First-principles data

1. triclinic ScZr$_9$O$_{20}$ in P1: r²SCAN per-atom electron population of the occupied Sc(3d) states 1.1, barycentre of the filled part of the Sc 3d band referenced to the Fermi energy -2.45 eV, per-atom electron population of the occupied Zr(4d) states 1.7, barycentre of the filled part of the Zr 4d band referenced to the Fermi energy -3.12 eV, per-atom electron population of the occupied O(2p) states 4.9, barycentre of the filled part of the O 2p band referenced to the Fermi energy -2.11 eV
2. orthorhombic Mn$_3$FeN in Cmmm: r²SCAN net magnetic moment μ 0.00 Bohr magnetons per atom